Simulation summary

crystal & case & functional & remark & thermochemical threshold at 0 K [eV] \\
\hline
gas-phase dissociative electron attachment e⁻ + HiPr-fmd → (CH3)2CHNCHNH + iPr⁻ & parent molecule: N,N'-diisopropylformamidine & B2GP-PLYP-D3(BJ)//ωB97X-D3(BJ) & not checked against measurements & 3.82 \\
gas-phase dissociative electron attachment e⁻ + TeMe(CF3) → Te(CF3) + CH3⁻ & - & ωB97M-V//ωB97X-D3(BJ) & not checked against measurements & 2.28 \\
SiCl3 + F⁺ + 2e⁻ channel in the electron ionization of gas-phase SiFCl3 & - & ωB97M-V//ωB97X-D3(BJ) & not checked against measurements & 24.06 \\
gas-phase dissociative ionization e⁻ + ZnHPh → ZnPh⁺ + H + 2 e⁻ & - & PBE0-D3(BJ)//ωB97X-D3(BJ) & not checked against measurements & 10.32 \\
gas-phase dissociative electron attachment e⁻ + SnCl3(OSiMe3) → SnCl3 + OSiMe3⁻ & - & r2SCAN-D4//ωB97X-D3(BJ) & not checked against measurements & 0.85 \\
the gas-phase ion-pair formation e⁻ + AsOF2 → AsF2⁺ + O⁻ + e⁻ & - & r2SCAN-D4//ωB97X-D3(BJ) & not checked against measurements & 11.27 \\
the gas-phase dissociative electron attachment e⁻ + MoSF → MoF⁻ + S & - & PBE0-D3(BJ)//ωB97X-D3(BJ) & not checked against measurements; a ground state's spin is unsure & 3.84 \\
gas-phase reaction e + LaBr → Br⁺ + La + 2e & - & CCSD(T)//ωB97X-D3(BJ) & not checked against measurements; includes a large, rough spin-orbit shift; a ground state's spin is unsure; spin-contaminated; an atom's spin-orbit lowering may be too small & 16.01 \\
FeF(CO)2 + F⁺ + 2e⁻ channel in the electron ionization of gas-phase FeF2(CO)2 & - & PBE0-D3(BJ)//ωB97X-D3(BJ) & not checked against measurements; a ground state's spin is unsure & 21.77 \\
gas-phase dissociative electron attachment e⁻ + nPrNH2 → nPr⁻ + NH2 & parent molecule: propylamine & CCSD(T)//ωB97X-D3(BJ) & not checked against measurements & 3.60 \\
gas-phase ion-pair formation e⁻ + GeMe3(OtBu) → GeMe3⁺ + OtBu⁻ + e⁻ & - & r2SCAN-D4//ωB97X-D3(BJ) & not checked against measurements & 8.42 \\
the gas-phase dissociative electron attachment e⁻ + SnMe3(OAc) → SnMe3⁻ + OAc & - & r2SCAN-D4//ωB97X-D3(BJ) & not checked against measurements & 2.25 \\
gas-phase dissociative electron attachment e⁻ + HfF4(NMe3) → HfF3(NMe3) + F⁻ & - & r2SCAN-D4//ωB97X-D3(BJ) & not checked against measurements & 3.72 \\
gas-phase dissociative ionization e⁻ + V(OMe)4 → V(OMe)3⁺ + OCH3 + 2 e⁻ & - & r2SCAN-D4//ωB97X-D3(BJ) & not checked against measurements & 9.92 \\
gas-phase dissociative ionization e⁻ + Mg(OMe)2 → Mg(OMe)⁺ + OCH3 + 2 e⁻ & - & CCSD(T)//ωB97X-D3(BJ) & not checked against measurements & 11.49 \\
gas-phase ion-pair formation e⁻ + SnMe3(NCO) → SnMe2(NCO)⁺ + CH3⁻ + e⁻ & - & r2SCAN-D4//ωB97X-D3(BJ) & not checked against measurements & 9.81 \\
gas-phase dissociative electron attachment e⁻ + CoCl2(NHMe2) → CoCl2⁻ + HNMe2 & - & B2GP-PLYP-D3(BJ)//ωB97X-D3(BJ) & not checked against measurements; spin-contaminated & -1.34 \\
MoBr2 + O⁺ + 2e⁻ channel in the electron ionization of gas-phase MoOBr2 & - & ωB97M-V//ωB97X-D3(BJ) & not checked against measurements & 20.28 \\
gas-phase dissociative ionization e⁻ + SnMeCl2 → SnCl2 + CH3⁺ + 2 e⁻ & - & r2SCAN-D4//ωB97X-D3(BJ) & not checked against measurements & 11.06 \\
the gas-phase dissociative electron attachment e⁻ + Nb(SH)4 → Nb(SH)3⁻ (rearranged) + SH & - & ωB97M-V//ωB97X-D3(BJ) & not checked against measurements & 0.28 \\
gas-phase electron-impact dissociative ionization TiCl(NH3) + e⁻ → NH3⁺ + TiCl + 2e⁻ & - & r2SCAN-D4//ωB97X-D3(BJ) & not checked against measurements; a ground state's spin is unsure & 11.06 \\
the gas-phase dissociative ionization e⁻ + SiFClBrI → SiFClBr⁺ + I + 2 e⁻ & - & CCSD(T)//ωB97X-D3(BJ) & not checked against measurements & 11.12 \\
gas-phase dissociative ionization e⁻ + Al(C5Me5)Me → AlMe⁺ + C5Me5 + 2 e⁻ & - & r2SCAN-D4//ωB97X-D3(BJ) & not checked against measurements & 9.58 \\
gas-phase dissociative electron attachment e⁻ + EtOH → CH3CHOH + H⁻ & parent molecule: ethanol & ωB97M-V//ωB97X-D3(BJ) & not checked against measurements & 3.21 \\